Calculated properties

- the gas-phase dissociative electron attachment e⁻ + Mo(O2CH)2 → Mo(O2CH) + O2CH⁻: r2SCAN-D4//ωB97X-D3(BJ) (remark: not checked against measurements) thermochemical threshold energy at 0 K 1.90 eV
- dissociation of an isolated CF3OH molecule into CF2OH and F⁻ upon capture of a free electron, parent molecule: trifluoromethanol: B2GP-PLYP-D3(BJ)//ωB97X-D3(BJ) (remark: not checked against measurements) thermochemical threshold energy at 0 K 1.98 eV
- gas-phase dissociative electron attachment e⁻ + SnMe2(NH2)2 → SnMe(NH2)2⁻ + CH3: B2GP-PLYP-D3(BJ)//ωB97X-D3(BJ) (remark: not checked against measurements) thermochemical threshold energy at 0 K 0.96 eV
- dissociative attachment of a free electron to AuCl2 (gas phase, products AuCl⁻ and Cl): CCSD(T)//ωB97X-D3(BJ) (remark: not checked against measurements) thermochemical threshold energy at 0 K 0.20 eV
- dissociation of an isolated GaH3(PH3) molecule into GaH2(PH3) and H⁻ upon capture of a free electron: r2SCAN-D4//ωB97X-D3(BJ) (remark: not checked against measurements) thermochemical threshold energy at 0 K 2.61 eV
- gas-phase dissociative ionization e⁻ + ZnMe(SiH3) → Zn(SiH3)⁺ + CH3 + 2 e⁻: ωB97M-V//ωB97X-D3(BJ) (remark: not checked against measurements) thermochemical threshold energy at 0 K 9.85 eV
- gas-phase electron-impact dissociative ionization TiH3Cl + e⁻ → Cl⁺ + TiH3 + 2e⁻: r2SCAN-D4//ωB97X-D3(BJ) (remark: not checked against measurements) thermochemical threshold energy at 0 K 17.72 eV
- the gas-phase dissociative ionization e⁻ + SnH2Me → SnHMe⁺ (rearranged) + H + 2 e⁻: CCSD(T)//ωB97X-D3(BJ) (remark: not checked against measurements) thermochemical threshold energy at 0 K 9.20 eV
- dissociative electron ionisation of an isolated GeHF3 molecule into GeF3⁺, atomic hydrogen and 2 outgoing electrons: PBE0-D3(BJ)//ωB97X-D3(BJ) (remark: not checked against measurements) thermochemical threshold energy at 0 K 13.62 eV
- dissociative attachment of a free electron to NiHI (gas phase, products NiI⁻ and H): CCSD(T)//ωB97X-D3(BJ) (remark: not checked against measurements; a ground state's spin is unsure) thermochemical threshold energy at 0 K 0.79 eV
- dissociative electron ionisation of an isolated CuCl(NH2) molecule into Cu(NH2)⁺, atomic chlorine and 2 outgoing electrons: ωB97M-V//ωB97X-D3(BJ) (remark: not checked against measurements; the double hybrid and the other functionals disagree) thermochemical threshold energy at 0 K 11.37 eV
- the gas-phase dissociative ionization e⁻ + PtO → Pt⁺ + O + 2 e⁻: r2SCAN-D4//ωB97X-D3(BJ) (remark: not checked against measurements; includes a large, rough spin-orbit shift) thermochemical threshold energy at 0 K 13.81 eV
- gas-phase ion-pair dissociation e⁻ + AlFBr → AlF⁺ + Br⁻ + e⁻: CCSD(T)//ωB97X-D3(BJ) (remark: not checked against measurements) thermochemical threshold energy at 0 K 8.56 eV
- gas-phase dissociative electron attachment e⁻ + GeCl3(OEt) → GeCl3⁻ + OEt: B2GP-PLYP-D3(BJ)//ωB97X-D3(BJ) (remark: not checked against measurements; a structure keeps a stray imaginary mode) thermochemical threshold energy at 0 K -0.08 eV
- the gas-phase dissociative electron attachment e⁻ + PhEt → Ph + C2H5⁻, parent molecule: ethylbenzene: ωB97M-V//ωB97X-D3(BJ) (remark: not checked against measurements) thermochemical threshold energy at 0 K 4.59 eV
- gas-phase dissociative electron attachment e⁻ + VCl3(NHMe) → VCl3 + NHMe⁻: r2SCAN-D4//ωB97X-D3(BJ) (remark: not checked against measurements) thermochemical threshold energy at 0 K 2.80 eV
- dissociation of an isolated WH2Cl4 molecule into WH2Cl3 and Cl⁻ upon capture of a free electron: r2SCAN-D4//ωB97X-D3(BJ) (remark: not checked against measurements; a structure keeps a stray imaginary mode) thermochemical threshold energy at 0 K -0.66 eV
- the gas-phase dissociative ionization e⁻ + BMe(OtBu) → B(OtBu) + CH3⁺ + 2 e⁻: ωB97M-V//ωB97X-D3(BJ) (remark: not checked against measurements) thermochemical threshold energy at 0 K 11.96 eV
- NCO⁻ + MoCl5 fragmentation channel in DEA to gaseous MoCl5(NCO): B2GP-PLYP-D3(BJ)//ωB97X-D3(BJ) (remark: not checked against measurements) thermochemical threshold energy at 0 K -1.48 eV
- gas-phase ion-pair formation e⁻ + BiPh → Bi⁺ + Ph⁻ + e⁻: PBE0-D3(BJ)//ωB97X-D3(BJ) (remark: not checked against measurements; an atom's spin-orbit lowering may be too small) thermochemical threshold energy at 0 K 8.73 eV
- gas-phase ion-pair dissociation e⁻ + CF2Cl → CFCl⁺ + F⁻ + e⁻: CCSD(T)//ωB97X-D3(BJ) (remark: not checked against measurements) thermochemical threshold energy at 0 K 10.71 eV
- dissociative electron ionisation of an isolated AsOCl3 molecule into AsCl3⁺, atomic oxygen and 2 outgoing electrons: r2SCAN-D4//ωB97X-D3(BJ) (remark: not checked against measurements) thermochemical threshold energy at 0 K 13.28 eV
- gas-phase dissociative ionization e⁻ + GeMe3(SMe) → GeMe2(SMe) + CH3⁺ + 2 e⁻: r2SCAN-D4//ωB97X-D3(BJ) (remark: not checked against measurements) thermochemical threshold energy at 0 K 13.17 eV
- dissociative ionization of gaseous CH3CF3 to CF3⁺ + CH3 + 2e⁻ by electron impact, parent molecule: 1,1,1-trifluoroethane: r2SCAN-D4//ωB97X-D3(BJ) thermochemical threshold energy at 0 K 13.13 eV